According to r²SCAN, ZnAuCa$_{2}$ (P2$_{1}$/m) has a shortest Au–Zn bond length of 2.66 Å, a shortest Ca–Au bond length of 3.12 Å and a shortest Ca–Zn bond length of 3.12 Å. At the r²SCAN level, Al$_{4}$GaCo$_{2}$Zr (I4/mmm) shows a shortest Co–Al bond length of 2.37 Å and a shortest Zr–Ga bond length of 2.79 Å. At the r²SCAN level, ZrMgLa$_{2}$O$_{6}$ (R$\bar{3}$) shows a shortest Mg–O bond length of 2.08 Å, a shortest Zr–O bond length of 2.08 Å and a shortest La–O bond length of 2.37 Å. According to r2SCAN+U, Ag$_{3}$NiP$_{2}$O$_{8}$ (C2/m) has a shortest P–O bond length of 1.53 Å, a shortest Ni–O bond length of 2.07 Å and a shortest Ag–O bond length of 2.18 Å.